Computed values

With PBEsol on HSE06 geometries, we obtain for the (F_C + N_C) complex in 4H-SiC [P6₃mc, no. 186] (4H polytype, charge -1, spin 1/2, on the hexagonal site of C and the quasi-cubic site of C, about C1 symmetry, nucleus: Si with 3 C at 1.88 to 1.96 Å and 1 F at 2.01 Å, with the most spin) a local spin population from Voronoi analysis of 0.212 electrons.
With r2SCAN+rVV10, we obtain for the P21/c monoclinic phase of Hf₀.₅Zr₀.₅O₂ with Sc dopants at 6.25% of cation sites and charge-neutralizing O vacancies at 1.56% of sites (-3% biaxial strain relative to the polar phase's (001) plane, lowest-energy orientation for this phase, one Hf₁₅Zr₁₅Sc₂O₆₃ SQS cell) a unit-cell angle β of 97.6 deg, a crystal volume per cation-sublattice site of 33.25 Å^3 and an in-plane film stress, averaged over the two in-plane directions (tensile > 0) of -14.4 GPa.
Calculations on tetragonal YPt₂Si₂ [P4/nmm, no. 129] (r2SCAN-relaxed structure) with r2SCAN with spin–orbit coupling yield a ρ₀λ product along a (constant mean free path approximation) of 11.0 ×10⁻¹⁶ Ω m², a ρλ along the c axis at constant λ of 27.9 ×10⁻¹⁶ Ω m² and a ρ·λ (constant-MFP model, with ρ taken as 3/Tr σ) of 13.8 ×10⁻¹⁶ Ω m².
Calculations on the (Si_Ga + Hᵢ) complex in α-GaN (charge 0, Cs symmetry, local vibrational mode: the 10th highest of 11, in a phonon gap) with r2SCAN (remark: its lab check passed, but had no case like this) yield a harmonic vibrational frequency shift on substituting ³⁰Si for the defect's ²⁸Si of -6.2 cm⁻¹.
Calculations on the reaction O-H* + MoF6 → O-MoF5* + HF at a full inhibitor layer of trimethoxy(propyl)silane (bound by Si(nPr)(OMe)3 + H* → SiC5H13O2* + CH4O; 2.8 per nm²) on amorphous SiO₂ with 4.1 OH/nm² (surface cell area 1.45 nm², p = 10 Pa) with transition-state theory on r2SCAN+rVV10 (remark: not checked against measurements; one patch of a glass that a learned potential made; the slab has a lower form; with estimated vibrations) yield a log10(r_net / s⁻¹) per site at 250 °C, competing reactions neglected of -16.5, a log10(r_net / s⁻¹) per site at 400 °C, competing reactions neglected of -12.7 and a log10(r_net / s⁻¹) per site at 550 °C, competing reactions neglected of -10.2.
With RPBE on r2SCAN geometries, we obtain for Cd_Ru at the unstable stacking fault along the 1/3[1-100] slip path on (0001) in hexagonal Ru [P6₃/mmc, no. 194] (remark: not checked against measurements; the reference site may not be converged) a ΔE_seg (site adjacent to the fault plane, nearest position, negative = segregation favored) of -0.815 eV.
Calculations on Rh 2-mer on Si(111) with a complete CH₃ termination of one CH₃ on every top Si atom (prior to any reaction with the substrate) with HSE06+D3(BJ)//r2SCAN+rVV10 (remark: the same calculation in r2SCAN+rVV10 missed its lab check; may include a change of the surface itself; a lower flat form between the capping groups may have been missed; rests on an intact structure that is metastable against reacting with the surface; the program warned about an electronic state) yield an energy of the heaped or upright form less the flat-lying form of -1.18 eV.
With HSE06 on r2SCAN geometries, we obtain for an In atom (bonded to 5 O at 2.05 to 2.19 Å) in InGaZnO₄ in the amorphous state (non-defective cell, melt-quench realization 3) (remark: such values missed their lab check, which had only other elements; a learned potential made the glass; the sign means little, as η is near 1) a ¹¹⁵In quadrupolar coupling constant C_Q of 121 MHz.
Calculations on the CFBr₂ + H⁺ + 2e⁻ channel in the electron ionization of gas-phase CHFBr₂ with r2SCAN-D4//ωB97X-D3(BJ) yield a 0 K thermochemical threshold energy of 17.46 eV.
Calculations on a Ga atom (with a share of the trapped electrons; neighbours O at 1.86, 1.88 and 1.97 Å; nearest metal In at 2.61 Å; 4.73 Å from the defect) at interstitial H (charge -1; as a hydroxyl; nearest metals In at 2.3 Å, In at 2.4 Å, In at 2.4 Å, In at 2.8 Å and In at 2.9 Å) in amorphous oxide with a metal composition of In:Ga:Zn = 3:1:2 with r2SCAN ΔSCF (remark: not checked against measurements; a learned potential made the glass; it may ionize in a larger cell; metals trap two of the electrons, and in HSE06 such forms are almost never as stable as charge +1; without the cell's charged background, about 0.2 eV higher per unit of positive charge) yield a Ga 2p XPS binding energy shift vs. the mean over Ga atoms in the defect-free film of -0.48 eV.
Calculations on the dissociation of adsorbed Mo(OH)N into adsorbed MoON and H on Mo/N-terminated β-Mo₂N(001) with rev-vdW-DF2 (remark: this method puts whole depositions too far uphill) yield a ΔE of reaction with adsorbates at infinite separation of -0.25 eV.
With HSE06, we obtain for Sb_Li in ferroelectric LiNbO₃ [R3c, no. 161] (remark: this charge state isn't settled) a Sb–O nearest-neighbour bond length for charge +4 of 1.96 Å, a magnitude of the Sb displacement from its lattice site for defect charge +4 of 0.12 Å, a Sb–O nearest-neighbour bond length for charge +2 of 2.19 Å and a magnitude of the Sb displacement from its lattice site for defect charge +2 of 0.11 Å.
With transition-state theory on r2SCAN+rVV10, we obtain for the reaction HCOOH → O2CH* + H* (by O-H scission) on amorphous HfO₂ with 6.7 OH/nm² (surface cell area 1.19 nm², p = 10 Pa) (remark: this method missed its lab check on sticking probabilities; one patch of a glass that a learned potential made; other bonds change too; the product can fall back, so it assumes a further step that takes 1 s; the saddle may be that of another motion; with estimated vibrations) a log10(r_net / s⁻¹) per site at 150 °C, competing reactions neglected of 3.6, a log10(r_net / s⁻¹) per site at 250 °C, competing reactions neglected of 1.6, a log10(r_net / s⁻¹) per site at 350 °C, competing reactions neglected of -0.8 and a log10(r_net / s⁻¹) per site at 450 °C, competing reactions neglected of -2.6.
With HSE06, we obtain for LiRh2Si2 [P4/mbm] (r2SCAN structure) a G/A (ballistic) across (001) of 0.432 ×10¹⁵ S/m², a G/A (ballistic) across (100) of 0.377 ×10¹⁵ S/m², a G/A (ballistic) across (110) of 0.379 ×10¹⁵ S/m², a G/A (ballistic) across (101) of 0.420 ×10¹⁵ S/m² and a G/A (ballistic) across (111) of 0.409 ×10¹⁵ S/m².
Calculations on the surface reaction Al(C₂H₅)₂(ads) + RuCl₂(CO)₃(ads) → Al(C₂H₅)₂Cl(ads) + RuCl(CO)₃(ads) on Al-terminated RuAl(100) with optB88-vdW//rev-vdW-DF2 (remark: this method puts whole depositions too far uphill) yield a ΔE of reaction with adsorbates at infinite separation of -1.20 eV.
Calculations on ZrO₂ in space group Pca2₁ (No. 29) (stress-free, uniform polarization reversal through the tetragonal structure) with LDA yield a half of the polarisation reversal 2P_s along the c-axis of 56.4 μC/cm2.